Calculated properties

crystal & space group & system & theory & remark & result \\
\hline
amorphous In-Ga-O with In:Ga = 1:5 & - & Ga atom (bonded to 4 O at 1.82 to 1.86 Å), no defects, quench #6 & HSE06 on r2SCAN geometries & such values missed their lab check; a learned potential made the glass & nuclear quadrupole coupling constant C_Q of ⁷¹Ga 11.6 MHz \\
amorphous In-Zn-O with In:Zn = 1:5 & - & O atom (bonded to 4 Zn; 2.69 Å from the defect) at an O vacancy (charge +2; the missing O was bonded to 4 Zn; nearest metals Zn at 1.9 Å, Zn at 2.0 Å, Zn at 2.1 Å, Zn at 2.9 Å and Zn at 3.3 Å) & HSE06 on r2SCAN geometries & such values missed their lab check; a learned potential made the glass & C_Q(¹⁷O) -1.85 MHz \\
(0001) face of 4H-SiC with each surface silicon capped by a single hydrogen atom & - & band of the antisymmetric C-H stretch of CH3 bonded to N (the highest in wavenumber of 3 such; 3 modes per cell) at the reacting site after the step Si-H* + Hf(NMe2)4 → Si-Hf(NMe2)3* + HNMe2, cell area 1.0 nm² & PBEsol & the product may have lower forms & average length of the stretching bonds 1.102 Å \\
amorphous Ga-Zn-O with Ga:Zn = 1:2 & - & O atom (bonded to 1 Ga and 3 Zn; 2.93 Å from the defect) at an O vacancy holding two H (charge +2; as one H on metal and a hydroxyl; the missing O was bonded to 1 Ga and 3 Zn; nearest metals Zn at 1.7 Å, Zn at 2.0 Å, Zn at 2.9 Å, Ga at 3.0 Å and Zn at 3.1 Å) & r2SCAN & such values missed their lab check; a learned potential made the glass; includes a lasting rearrangement of the glass; the sign means little, as η is near 1 & C_Q(¹⁷O) 3.78 MHz; asymmetry parameter η of the electric field gradient tensor 0.91 \\
bare Si(111), with adatoms and rest atoms (2×2) & - & N atom (bonded to 2 C, and to Si of the surface) of intact adsorbed pyridine, coverage 0.65 per nm² & r2SCAN on r2SCAN+rVV10 geometries & the real surface's full reconstruction is left out & Bader charge on N in the ground state -1.59 e; N Bader charge (core-hole state, incl. hole charge) -1.37 e; adsorbate's uptake of Bader electrons in response to core ionisation (overstates the charge transfer) 0.42 \\
shorted FeCAP made of (001)-oriented Pca21 HfO2 and (111)-oriented, niobium-terminated NbN electrodes & - & 8 cation monolayers, rocksalt NbN epitaxially strained to the ferroelectric, atomically sharp interfaces, monodomain, P referenced to the Fm-3m fluorite phase & spin-polarized r2SCAN+rVV10 on geometries relaxed without spin & the same calculation in r2SCAN+rVV10 missed its lab check; includes any change in the interface's bonding & change in electron Schottky barrier height on polarization reversal (P away from minus toward the electrode) -0.86 eV \\
polar Pca2_1 Hf0.5Zr0.5O2(001) slab between the (110) faces of two tungsten electrodes shorted together & - & 8 cation planes thick, ordered alloy, epitaxially strained bcc W, ideally abrupt interfaces, single polar domain, polarization with cubic fluorite as zero, directed toward the top, extra H atom between bottom-counted cation planes 6 and 7, one per 79 Å², neutral & RPBE on r2SCAN+rVV10 geometries & not checked against measurements & formation energy of the added H, relative to H2 at 0 K, uncorrected 1.16 eV \\
bixbyite yttrium oxide & - & N replacing O adjacent to a vacant O site, charge +2, spin 1/2, about C1 symmetry, nucleus: O with 4 Y at 2.21 to 2.34 Å, 3.28 Å from the atom with the most spin & r2SCAN on HSE06 geometries & - & ¹⁷O CQ -0.95 MHz; spin-up minus spin-down electron count in the atom's Voronoi cell 0.013 electrons \\
hexagonal titanium aluminum nitride Ti2AlN & P6_3/mmc & Sn replacing N & RPBE on r2SCAN geometries & not checked against measurements & dissolution energy of Sn with bulk Sn and N2 as reference states 9.32 eV \\
Ti solutes at the coherent Σ3 (112) twin, tilt axis [1-10], in bcc W & - & solute in place of W, solute density per area 8.13 nm⁻² & LAK + Landauer transport & the same calculation in r2SCAN missed its lab check on pure metals' clean boundaries; the solute hardly binds there; the solute's site lies off the boundary plane; the solute changed the boundary's structure; the functionals differ widely on the added resistance; may not be converged & solute-induced increase in specific grain boundary resistance 0.37 fΩ m²; specific resistance 1.47 fΩ m²; mean electron reflectance 51.9 %; G/A (Landauer) 0.3523 ×10¹⁵ S/m² \\
AlH(CH3) adsorbed on Al-terminated Al3Ti(110) precovered with 10.0 Cl per nm² & - & 1.4 nm² cell & rev-vdW-DF2 & the surface itself rearranges; the layer rearranges into a lower form than its reference; an adsorbed state may be short-lived; may include a further rebuilding of the surface & Al–C bond distance in the adsorbate 1.95 Å; C–H bond distance in the adsorbate 1.10 Å; Al–H bond distance in the adsorbate 1.58 Å \\
hydroxylated monoclinic HfO2(001), with 7.6 bridging OH per nm² & - & C atom (in C5H7O2; bonded to 3 H and C; one of 2 alike) of reacted acetylacetone (enol) (split into C5H7O2 (on Hf) and H (on O)), coverage 0.95 per nm² & PBEsol ΔSCF on r2SCAN+rVV10 geometries & not checked against measurements; other products may be lower & C 1s BE shift relative to the free Hacac molecule (C bonded to 3 H and C), 2-atom average -1.22 eV \\
monoclinic ZrO2 & P21/c & Ga on Zr's site, charge +1, spin 1, about C1 symmetry, nucleus: O with 2 Zr at 2.06 to 2.11 Å and 1 O at 2.32 Å, 3.04 Å from the atom with the most spin & PBEsol on HSE06 geometries & a lower, rearranged state exists & isotropic ¹⁷O hyperfine constant A_iso -12.2 MHz; anisotropic ¹⁷O hyperfine coupling constant b (A∥ = a + 2b) -40.3 MHz; ¹⁷O CQ -8.65 MHz; spin-up minus spin-down electron count in the atom's Voronoi cell 0.554 electrons \\
ZrB2 & P6/mmm & Nb migration by the vacancy mechanism, on Zr's site, paired with a vacancy of Zr & PBEsol on r2SCAN geometries & not checked against measurements; may not be converged with the cell's size & solute–vacancy binding enthalpy at 0 K (positive when the pair is bound) 0.34 eV \\
alpha-Al2O3 & R-3c & Na on Al's site, net spin 2 μB at charge 0 and 1 μB at charge -1 & DD-r2SCAN & such values missed their lab check & vertical emission energy for radiative electron capture at charge state 0 6.32 eV; vertical optical transition energy for electron ionization at q = -1 9.48 eV; vertical PL energy, valence band hole captured by the defect at q = -1 0.67 eV; vertical absorption energy for exciting a valence band electron to the defect at charge 0 3.83 eV \\
OH-terminated α-cristobalite SiO2(101), 4.9 single SiOH/nm² & - & reaction O-Hf(NEtMe)3* + AcOH → O-Hf(NEtMe)2(OAc)* + HNEtMe (co-reactant's ligand exchange; following O-H* + Hf(NEtMe)4 → O-Hf(NEtMe)3* + HNEtMe; the grafted Hf is bonded to one O and one OH of the surface), 1.63 nm² surface cell & r2SCAN+rVV10 & not checked against measurements & adsorption energy prior to reaction, negative for binding -1.04 eV; energy change from the separated reactants to the separated products, at the energetically preferred site found -1.24 eV \\
clean InP(110) & - & O atom (bonded to P and In of the surface) of reacted RuO4 (split into O3Ru (on In and P) and O (on In and P)), θ = 0.68 nm⁻² & HSE06 ΔSCF on r2SCAN+rVV10 geometries & not checked against measurements; other products may be lower & EB(O 1s) − EB(O 1s, O bonded to Ru in RuO4 gas) -3.26 eV \\
SiH3Cl(ad) → SiH3(ad) + Cl(ad) on Ni/Si-terminated NiSi(111) precovered with CH2CHCH2 at 1.7 × 10¹⁴ cm⁻² & - & surface cell area 1.16 nm² & optB88-vdW//rev-vdW-DF2 & the same calculation in rev-vdW-DF2 missed its lab check on clean surfaces' barriers & intrinsic activation energy of the surface step, from the adsorbed reactant 0.21 eV; reverse activation barrier from the separately adsorbed products 1.58 eV; transition-state energy referenced to the vapor-phase reactant -0.23 eV \\
bond scission HCOOH(a) → CHOH(a) + O(a) on Mo(321) with an ethylbenzene adlayer of 1.2 molecules/nm² & - & 1.67 nm² cell, PhEt: ethylbenzene & rev-vdW-DF2 & this method missed its lab check on clean surfaces' barriers; any barrier to entering the layer is left out & transition-state energy referenced to the vapor-phase reactant -1.41 eV \\
H2 on the Si-terminated (111) surface of NiSi2 precovered with 13.0 Ni/nm² & - & surface cell area 1.15 nm² & RPBE//rev-vdW-DF2 & the same calculation in rev-vdW-DF2 missed its lab check on clean surfaces; it binds differently on the clean surface & E_ads − E_ads(clean surface), positive if weaker -0.32 eV \\
a-Ga2O3 & - & O atom (bonded to 3 Ga; 2.55 Å from the defect) at an O vacancy (charge +2; the missing O was bonded to 4 Ga; nearest metals Ga at 2.1 Å, Ga at 2.1 Å, Ga at 2.3 Å, Ga at 2.4 Å and Ga at 3.1 Å) & LAK on r2SCAN geometries & such values missed their lab check; a learned potential made the glass & C_Q(¹⁷O) 5.12 MHz \\
β-Si3N4(0001) with 6.0 NH2/nm² and 6.0 NH/nm² & - & band of the C-H stretch of CH3 bonded to N (one mode per cell) at the reacting site after the step N-Hf(NH2)(NEtMe)2* + NH3 → N-Hf(NH2)2(NEtMe)* + HNEtMe (earlier: Hf(NEtMe)4 binds at N-H and loses NEtMe as HNEtMe, then NH3 replaces the grafted group's NEtMe with NH2, releasing HNEtMe), cell area 1.5 nm² & r2SCAN+rVV10 & not checked against measurements; the product may have lower forms & IR band intensity per simulation cell (electric field along the surface normal) 53 km/mol \\
c-boron nitride & - & Sc replacing B, charge 0, atom: B with 4 N at 1.53 to 1.57 Å, 5.1 Å from the defect & r2SCAN & - & ground-state Bader charge of B 2.20 e; Δq_Bader(B) relative to the pristine bulk 0.01 e \\
gaseous Sn(allyl) & - & name: (allyl)tin & G0W0@ωB97X-D3(BJ)//ωB97X-D3(BJ) & not checked against measurements & ionisation energy of occupied level 1, counted from the highest, degenerate levels grouped 6.5 eV; ionisation energy of occupied level 2, counted from the highest, degenerate levels grouped 8.6 eV; ionisation energy of occupied level 3, counted from the highest, degenerate levels grouped 9.7 eV; ionisation energy of occupied level 4, counted from the highest, degenerate levels grouped 10.1 eV; ionisation energy of occupied level 5, counted from the highest, degenerate levels grouped 13.2 eV; ionisation energy of occupied level 6, counted from the highest, degenerate levels grouped 13.6 eV \\
tetragonal TiAl (titanium aluminide) & P4/mmm & L1₀, in-plane biaxial tension on (110) with εxx = εyy and σzz = 0, z normal to the plane & r2SCAN & past the first instability in r2SCAN & lowest Christoffel eigenvalue ρv² over all propagation directions (6% biaxial strain) 20.5 GPa; lowest Christoffel eigenvalue ρv² over all propagation directions (8% biaxial strain) 12.6 GPa; lowest Christoffel eigenvalue ρv² over all propagation directions (12% biaxial strain) 3.5 GPa; lowest Christoffel eigenvalue ρv² over all propagation directions (18% biaxial strain) 1.2 GPa \\
hexagonal VN (vanadium nitride) & P-6m2 & Ag diffusion by exchange with a vacancy, substitutional on the N site, paired with V_N & r2SCAN & not checked against measurements; the host rearranges differently round the pair and the lone vacancy & solute–vacancy binding enthalpy at 0 K (positive when the pair is bound) 0.99 eV \\
adsorbate-free Al(111) & - & surface Al atom (bonded to 7 Al, and to Cl and Ti of the adsorbate; 0.2 Å above the adsorbate-free surface's top heavy atom) beside the adsorbed product of the step TiCl4 → TiCl3* + Cl*, θ = 0.91 nm⁻² & r2SCAN+rVV10 & the product may have lower forms & smallest bond length d(Al–Al) 2.79 Å; largest bonded Al–Al distance 3.00 Å; bond length between surface Al and adsorbate Cl 2.55 Å; bond length between surface Al and adsorbate Ti 3.02 Å \\
P21/c monoclinic phase of HfO2 with La dopants at 6.25% of cation sites and charge-neutralizing O vacancies at 1.56% of sites & - & Hf30La2O63 SQS supercell, one configuration, matched to the polar phase's (001) plane at +2% biaxial strain, own lowest-energy orientation & r2SCAN & not checked against measurements & total energy difference with respect to the Pca2_1 ferroelectric film -58.7 meV per formula unit \\
non-crystalline In–Ga–Zn oxide with [In]:[Ga]:[Zn] = 2:1:3 & - & In atom (bonded to 6 O; 3.91 Å from the defect) at an O vacancy holding two H (charge +2; as one H on metal and a hydroxyl; the missing O was bonded to 2 In and 2 Zn; nearest metals In at 2.1 Å, In at 2.2 Å, Zn at 2.6 Å, Zn at 3.1 Å and Zn at 3.2 Å) & r2SCAN & such values missed their lab check, which had only other elements; a learned potential made the glass & ¹¹⁵In C_Q -213 MHz; asymmetry parameter η of the electric field gradient tensor 0.89 \\
polar o-ZrO2 co-doped on the cation sublattice with Ca (6.25%) and Mo (6.25%) & - & zero external stress, random alloy modelled by one Zr28Ca2Mo2O64 SQS & PBEsol & not checked against measurements; uncertain, as one strain is very soft & isotropic aggregate bulk modulus, (KV + KR)/2 181 GPa; Hill shear modulus, GH 92 GPa \\
clean AlN(10-10) surface & - & ordered monolayer of the alcohol C12H26O (R-OH → RO* + H*, R = dodecyl, H* on a surface anion), molecules packed at 3.24 per nm², 1 to a cell & rev-vdW-DF2 & not checked against measurements & reaction energy per molecule relative to the uncoated surface and gas-phase molecules (negative = favorable) -4.07 eV; grafting energy per unit area from the vapour onto the ungrafted surface (negative = favourable) -13.2 eV/nm² \\
MgO (magnesium oxide) & - & B replacing Mg adjacent to B replacing Mg, charge +2, Ci symmetry, local vibrational mode: the highest of 8, shared by the defect's B and B & r2SCAN & its lab check passed, but had no case like this & wave number within the harmonic approximation 1217 cm⁻¹; ω_harm (¹¹B → ¹⁰B at both defect B atoms) 1260 cm⁻¹ \\